Simulation summary

Crystal  Case  Theory  Remark  Result
AlH(acac) adsorbate on Mo(110)  acac: acetylacetonate  RPBE//rev-vdW-DF2  the same calculation in rev-vdW-DF2 missed its lab check; some starts fell apart, so it may be short-lived  formation energy referenced to solid Al and gas-phase CH$_4$, H$_2$O and H$_2$ 4.07 eV
adsorbed O atom on O-precovered Ir(111), precoverage 7.4 × 10¹⁴ cm⁻²  1.61 nm² cell  optB88-vdW//rev-vdW-DF2  the same calculation in rev-vdW-DF2 missed its lab check on clean surfaces  E$_{form}$ using H$_2$O gas and H$_2$ gas as references 1.12 eV
cyclo[C(CH(CH$_3$)$_2$)CH$_2$CH$_2$CH(CH$_3$)CH$_2$CH$_2$] adsorbate on the (0001) surface of ruthenium  -  optB88-vdW//rev-vdW-DF2  the same calculation in rev-vdW-DF2 missed its lab check; some starts fell apart, so it may be short-lived  E$_{form}$ using CH$_4$ gas and H$_2$ gas as references 5.92 eV
Ir(PF3)4 adsorbed on Si-terminated IrSi(011) (axes b < a < c)  -  r2SCAN+rVV10//rev-vdW-DF2  the same calculation in rev-vdW-DF2 missed its lab check; some starts fell apart, so it may be short-lived  formation energy referenced to solid Ir and gas-phase HF, PH$_3$ and H$_2$ -10.08 eV
fluorine-on-oxygen substitutional defect in InGaZnO$_4$ (amorphous, low density, 5.24 g/cm³)  at an O site originally bonded to Ga at 1.81 Å, Ga at 1.85 Å, Zn at 2.01 Å, Fermi level at the conduction band minimum, against ½F2 and ½O2  HSE06  a learned potential made the glass; not checked against measurements; one site in one model; may include the glass's own relaxation; the ion has left its site, so it's more like an interstitial near a neutral vacancy  ΔE$_f$ (charge -1) 0.89 eV
Al(Me-amd)(CH3) adsorbed on Al-terminated RuAl(100)  Me-amd: N,N'-dimethylacetamidinate  optB88-vdW//rev-vdW-DF2  the same calculation in rev-vdW-DF2 missed its lab check  formation energy referenced to solid Al and gas-phase CH$_4$, NH$_3$ and H$_2$ 2.33 eV
O_i defect in amorphous In-Ga-Zn oxide, cation ratio In:Ga:Zn = 3:1:1  at a site where it rests at charge 0 as a peroxide ion, with O bonded to Zn at 2.01 Å, Zn at 2.01 Å, Zn at 2.09 Å, and O bonded to Zn at 1.95 Å, In at 2.42 Å, Zn at 2.46 Å, Fermi level at the conduction band minimum, against ½O2  HSE06  a learned potential made the glass; not checked against measurements, and a related check on crystals missed; a single hole may be bound too weakly; one site in one model  ΔE$_f$ (charge -1) 0.73 eV
adsorbed Rh(C$_2$H$_4$)Cl$_2$ on Rh(111)  -  RPBE//rev-vdW-DF2  the same calculation in rev-vdW-DF2 missed its lab check  formation energy referenced to solid Rh and gas-phase CH$_4$, HCl and H$_2$ 1.41 eV
surface-bound SiH$_2$Cl on silicon-terminated tetragonal MoSi$_2$(112)  -  r2SCAN+rVV10//rev-vdW-DF2  the same calculation in rev-vdW-DF2 missed its lab check; some starts fell apart, so it may be short-lived  formation energy E$_f$ with respect to gaseous SiH$_4$, HCl and H$_2$ -1.76 eV
Ti(HI)(NH)I$_3$ adsorbate on the N/Ti-terminated TiN(100) facet  -  optB88-vdW//rev-vdW-DF2  the same calculation in rev-vdW-DF2 missed its lab check  formation energy referenced to solid Ti and gas-phase HI, NH$_3$ and H$_2$ -8.06 eV
SiClOC(CH$_3$)(CHC(CH$_3$)(O)) adsorbed on Ni/Si-terminated NiSi(111)  -  optB88-vdW//rev-vdW-DF2  the same calculation in rev-vdW-DF2 missed its lab check  formation energy with respect to gaseous CH$_4$, H$_2$O, SiH$_4$, HCl and H$_2$ 1.55 eV
adsorbed CH$_2$NC(CH$_3$)NC on Ni(111)  -  RPBE//rev-vdW-DF2  the same calculation in rev-vdW-DF2 missed its lab check  formation energy E$_f$ with respect to gaseous CH$_4$, NH$_3$ and H$_2$ 6.75 eV